r2SCAN meta-GGA run on amorphous indium-gallium oxide (3:1 In:Ga), 19 non-hydroxyl O atoms (those within 4 Å of the defect) at an O vacancy holding two H (charge +2; as one H on metal and a hydroxyl; the missing O was bonded to 1 In and 2 Ga; nearest metals In at 1.8 Å, Ga at 1.8 Å, Ga at 2.7 Å, Ga at 2.9 Å and Ga at 3.5 Å) (remark: not checked against measurements; a learned potential made the glass; without the cell's charged background, about 0.2 eV higher per unit of positive charge) finished: average initial-state O 1s BE shift vs. the same atoms in the defect-free cell = 0.08 eV
LAK on r²SCAN geometries run on amorphous In-Ga-Zn oxide (In:Ga:Zn = 1:3:2), O atom (bonded to 2 Ga and 1 Zn at 1.83 to 1.96 Å) (the higher in coupling of 2 such), defect-free, quenched sample 7 (remark: such values missed their lab check; a learned potential made the glass) finished: ¹⁷O NMR quadrupolar coupling parameter C_Q = 4.76 MHz
HSE06 on r²SCAN geometries run on reduced-density amorphous InGaZnO4 (ρ = 5.24 g cm⁻³), O atom (neighbours Ga at 1.83 Å (which has 4 O), In at 2.18 Å (5 O), In at 2.19 Å (5 O); 2.42 Å from the defect) at interstitial H (charge 0; as H on metal; nearest metals In at 2.3 Å, Ga at 3.1 Å, In at 3.1 Å, Zn at 3.2 Å and In at 3.2 Å) (remark: a learned potential made the glass; this form is never the stable one in HSE06) finished: site-projected s spin magnetisation (PAW sphere) = 0.004 electrons, p spin population ρ_p inside the atom's PAW sphere = 0.079 electrons
binary-encounter-Bethe (BEB) theory on Hartree-Fock orbitals with an ωB97M-V threshold run on gaseous GaBr3(SMe2), name: tribromo(dimethyl sulfide)gallium (remark: not checked against measurements) finished: rate coefficient for ionization by electron impact (Maxwell–Boltzmann distribution, k_BT_e = 2 eV) = 6e-16 m³/s, rate coefficient for ionization by electron impact (Maxwell–Boltzmann distribution, k_BT_e = 3 eV) = 5.2e-15 m³/s, rate coefficient for ionization by electron impact (Maxwell–Boltzmann distribution, k_BT_e = 5 eV) = 3.4e-14 m³/s, rate coefficient for ionization by electron impact (Maxwell–Boltzmann distribution, k_BT_e = 10 eV) = 1.7e-13 m³/s
HSE06 on r²SCAN+rVV10 geometries run on Y,Ge-codoped polar orthorhombic (Pca2_1) ZrO2 with Y on 6.25% and Ge on 3.12% of the cation sites and compensating vacancies on 1.56% of the O sites, stress-free, one quasi-random Zr29Y2GeO63 cell, uniform polarization reversal with oxygen crossing the cation planes, through Pbcm (remark: not checked against measurements) finished: polarization switching barrier = 157.1 meV per formula unit
ωB97M-V/C-PCM//B3LYP-D4 run on aqueous-phase breaking of the Si-Br bond of SiH3-Br by the F⁻ ion, 3 further explicit waters, etchant at 1 mol/L, associative path (remark: this method missed its lab check; no saddle was found, so a constrained structure stands in for it; in ωB97M-V/SMD it lies below a neighboring minimum, so is no barrier from that side) finished: ΔG‡(TS1) vs. separated reactants (Si–F formation, 25 °C) = 32.0 kJ mol⁻¹
r²SCAN+rVV10 run on F2-adsorbed α-cristobalite SiO2 (101) surface, 4.9 single silanol groups/nm², coverage 0.61 per nm², intact (remark: at best metastable, as a reacted form is lower in r2SCAN+rVV10) finished: energy cost of deforming the surface to its adsorbed geometry = 0.01 eV, E(adsorbate in adsorbed geometry) − E(relaxed free adsorbate) = 0.00 eV, adsorbate-surface interaction energy relative to the deformed fragments = -0.21 eV, ΔE_c,nl on adsorption (nonlocal dispersion term) = -0.09 eV, change in zero-point energy upon adsorption = 0.02 eV, highest harmonic vibrational frequency of the adsorbate = 951 cm^-1
r²SCAN-D4/SMD//B3LYP-D4 run on HF2⁻-induced rupture of the Si–Cl bond of SiCl2(OH)-Cl in aqueous media, 3 further explicit waters, etchant at 1 mol/L, associative path (remark: this method missed its lab check; the change with temperature is unreliable) finished: log10(k_Eyring/s⁻¹) per bond at 80 °C with 1 mol/L etchant = 7.3
harmonic transition-state theory on rev-vdW-DF2 run on MoO(CH2CHCHCH2)(ads) → Mo(CH2CHCHCH2)(ads) + O(ads) on the Mo(110) surface (remark: this method missed its lab check on barriers; close to its periodic image, so may depend on the cell's size; no saddle was found on the path) finished: log10 of the forward rate constant in s⁻¹ at 200 °C = 6.1, log10 of the forward rate constant in s⁻¹ at 300 °C = 7.5, log10 of the forward rate constant in s⁻¹ at 400 °C = 8.5
PBE0-D3(BJ) on r²SCAN+rVV10 geometries run on hydrogenated amorphous silicon carbon nitride (SiCN:H) with 21 at.% H (model composition Si46N32C26H28), one N2 molecule, at one cell's lowest site, centred 2.18 Å from the nearest atom of the undisturbed glass, closest contact N to H 2.21 Å (remark: not checked against measurements; the glass is a bond-switching model; for the intact gas, which may also react with the glass) finished: incorporation energy relative to the isolated gas species (negative if bound) = 0.16 eV
HSE06 on r²SCAN geometries run on amorphous oxide with a metal composition of In:Ga:Zn = 2:1:1, O atom (bonded to 2 In and 1 Ga at 1.85 to 2.07 Å), defect-free, quenched sample 1 (remark: such values missed their lab check; a learned potential made the glass) finished: ¹⁷O NMR quadrupolar coupling parameter C_Q = 4.95 MHz
DFT (PBEsol) run on Be-doped wurtzite GaN with 12.5% cation substitution and compensating N vacancies on 4.17% of N sites, stress-free, one quasi-random Ga42Be6N46 cell (remark: not checked against measurements) finished: longitudinal sound velocity v_33^D = 7.92 km s⁻¹
rev-vdW-DF2//r²SCAN+rVV10 run on a-Al2O3 (7.2 OH/nm²), reaction [C2H5O]* + MoOCl4 → Cl* + [C2H5O]MoOCl3 at a full inhibitor layer of ethanol (bound by EtOH + OH* → C2H5O* + H2O; 5.4 per nm²), less one molecule per cell,, 1.11 nm² cell (remark: not checked against measurements; in the adsorbed product the ligand only bridges to the surface; one patch of a glass that a learned potential made; the slab has a lower form) finished: energy change of reaction from isolated reactants to adsorbed products = -0.44 eV
r²SCAN on HSE06 geometries run on beta-Si3N4, P at the Si position neighboring B at the Si position, charge -1, spin 1/2, about C1 symmetry, nucleus: Si with 4 N at 1.72 to 1.74 Å, 3.15 Å from the atom with the most spin (remark: this charge is never the stable one; the isotropic part lacks core polarization) finished: A_iso(²⁹Si) = -93.4 MHz, b(²⁹Si) (A∥ = a + 2b) = -4.94 MHz
ωB97M-V//ωB97X-D3(BJ) run on gas-phase dissociative ionization e⁻ + Ru(CO)3(py) → Ru(CO)3⁺ + pyridine + 2 e⁻, py: pyridine (remark: not checked against measurements; far from the other functionals) finished: thermodynamic energy threshold E_thr at 0 K = 8.69 eV
HSE06 on r²SCAN geometries run on amorphous oxide with a metal composition of In:Ga:Zn = 4:1:1, O atom (bonded to 3 In; 3.14 Å from the defect) at interstitial H (charge -1; as a hydroxyl; nearest metals Ga at 2.5 Å, Zn at 2.7 Å, In at 2.7 Å, Zn at 3.1 Å and In at 3.2 Å) (remark: such values missed their lab check; a learned potential made the glass; it may ionize in a larger cell; metals trap two of the electrons, and in HSE06 such forms are almost never as stable as charge +1) finished: ¹⁷O NMR quadrupolar coupling parameter C_Q = 6.53 MHz
HSE06 hybrid DFT run on an O vacancy in a stack of monoclinic HfO2(010) between W(110) electrodes with 5.6 more O per nm², 4.6 Å from the electrode's outer plane at interface 2, in the monoclinic HfO2, at a site bonded to 3 Hf, 9.4×10¹³ per cm² (remark: one site in one model; not checked against measurements) finished: E_f at the electrode's E_F (O2 molecule reference) = 6.11 eV, oxygen scavenging energy of this site, with the O ending as an interstitial in the electrode interior (negative = favorable) = 6.67 eV, relocation energy of oxygen from this site to the nearest interface (negative if favorable) = 2.45 eV
r²SCAN-D4/SMD//B3LYP-D4 run on splitting of the silicon model compound Si(OH)3-SiH3 at the Si-Si bond by the OH⁻ anion in water, 3 further explicit waters, etchant at 1 mol/L, associative path (remark: this method missed its lab check) finished: Gibbs free energy barrier at 25 °C (largest rise from the reactants or any preceding minimum) = 49.3 kJ mol⁻¹, log10(k_Eyring/s⁻¹) per bond at 25 °C with 1 mol/L etchant = 4.1
PBEsol ΔSCF on r²SCAN+rVV10 geometries run on AlN(10-10), with one NH2 on each top Al and one H on each top N, C atom (in CH5AlN; bonded to 3 H and Al) of the adsorbed product of the step N-AlMe2* + NH3 → N-AlMe(NH2)* + CH4 (earlier: AlMe3 monomer binds at N-H and loses Me as CH4), coverage 1.08 per nm² (remark: its lab check passed, but had no case like this; the product may have lower forms) finished: C 1s binding energy (referenced to the vacuum level of the adsorbate-free surface, calibrated to one measured line) = 287.88 eV
r2SCAN meta-GGA run on Ti [P63/mmc], H at an interstitial site, under 1 bar of H2, if no compound forms (remark: beyond the dilute limit, so only a formal value) finished: log10 of the hydrogen solubility (atoms per host atom) at 100 °C = 3.8, log10 of the hydrogen solubility (atoms per host atom) at 400 °C = 0.6, log10 of the hydrogen solubility (atoms per host atom) at 800 °C = -0.8
HSE06 on r²SCAN geometries run on amorphous indium-zinc oxide (2:1 In:Zn), In atom (bonded to 5 O; 3.90 Å from the defect) at an O vacancy holding two H (charge +2; as one H on metal and a hydroxyl; the missing O was bonded to 4 In; nearest metals In at 2.1 Å, In at 2.2 Å, In at 2.7 Å, In at 3.1 Å and In at 3.5 Å) (remark: such values missed their lab check, which had only other elements; a learned potential made the glass) finished: ¹¹⁵In NMR quadrupolar coupling parameter C_Q = -134 MHz
rev-vdW-DF2 with HSE06 band edges run on B-Ta2O5 [C2/c], Ge on Ta's site, with the pure elements as reservoirs (remark: not checked against measurements) finished: defect formation energy with E_F halfway between the VBM and CBM = 5.59 eV, thermodynamically stable charge state at E_F = E_VBM + E_g/2 = -1 e
PBEsol on HSE06 geometries run on GaN, N self-interstitial, charge 0, spin 1/2, about Cs symmetry, nucleus: Ga with 4 N at 1.89 to 1.94 Å, 2.63 Å from the atom with the most spin, mean of 2 alike (remark: the isotropic part lacks core polarization) finished: isotropic hyperfine parameter a(⁶⁹Ga) = 206 MHz, Ga-69 dipolar hyperfine constant A_dip (A∥ = A_iso + 2A_dip) = 23.0 MHz
r2SCAN meta-GGA run on Si2ON2 [Cmc21], C at the Si position finished: shortest C–O bond length, q = -2 = 1.43 Å, C displacement from the ideal lattice site, charge state -2 = 1.03 Å